Calculations on L12 Fe3Ge with r²SCAN yield a density of states within about 0.2 eV of the Fermi energy of 0.394 states/eV per atom, a mean Fermi velocity ⟨v_F⟩ of 5.311 10⁵ m/s, a spin polarization around the Fermi energy of 6.69 %, a G_H of 72.93 GPa, a polycrystalline Young's modulus (Hill) of 190.1 GPa and an elastic constant C11 of 213.4 GPa. Experiment gives unstrained CoFe (Pm-3m) a saturation moment per atom of 2.5 μB (0 K). With PBE, we obtain for B2 CoFe (space group Pm-3m) (-2% biaxial strain in the (001) plane) a net magnetic moment μ of 2.21 Bohr magnetons per atom.